Computed values

Formula  Symmetry  System  Theory  Result
BaCaIrGa  R3m, rhombohedral  neutral Ca antisite on the Ba site, supercell size: 28 atoms  DFT (r2SCAN)  density of states within about 0.4 eV of the Fermi energy 0.756 states/eV per atom
EuIrAl₄Si₂  P4/mmm, tetragonal  Rh-for-Ir substitution, 1-in-4 replacement  DFT-PBEsol  density of states within about 0.4 eV of the Fermi energy 0.557 states/eV per atom; spin polarisation near the Fermi level 54.32 %; cell spin magnetic moment 27.08 μ_B; largest local spin magnetic moment μ_spin 6.732 μ_B
Y₄PtAu₃  Pmm2, orthorhombic  Zn-for-Au substitution (site 1 of 3), 1-in-12 replacement  DFT-PBEsol  density of states within about 0.4 eV of the Fermi energy 0.683 states/eV per atom
Sc₄AuZnGa₂  R-3m, rhombohedral  -  optB88-vdW  density of states within about 0.4 eV of the Fermi energy 0.753 states/eV per atom